First-principles data

Crystal; Symmetry; Method; Remark; Result
Zn2SiO4-IV; -; hybrid DFT (HSE06); without LO-TO splitting; maximum zone-center phonon frequency (no LO-TO splitting) 985 cm⁻¹
ScTi2W3C6; R3m; DFT-PBEsol; -; "modulus of rigidity 210 GPa; Young's modulus 516 GPa"